{"compound": "beta-NbON", "system": "(100) surface plane", "method": "DFT-r2SCAN", "surface energy [J/m2]": 1.31}
{"compound": "ZrNiH", "space_group": "Cmcm", "system": "(130) surface, no spin", "method": "DFT-r2SCAN", "surface energy [J/m2]": 1.55}